First-principles data

Formula & System & Theory & Remark & Principal ⁶⁹Ga hyperfine value (smallest in size) [MHz] & Principal ⁶⁹Ga hyperfine value (middle in size) [MHz] & Principal ⁶⁹Ga hyperfine value (largest in size) [MHz] \\
\hline
wurtzite gallium mononitride & Mn–vacancy complex (Mn$_{Ga}$–v$_{N}$), charge +2, spin 3/2, about Cs symmetry, nucleus: Ga with 4 N at 1.94 to 1.98 Å, 3.27 Å from the atom with the most spin & DFT-HSE06 & may be spin-contaminated; the isotropic part lacks core polarization & 20.7 & 21.3 & 24.9 \\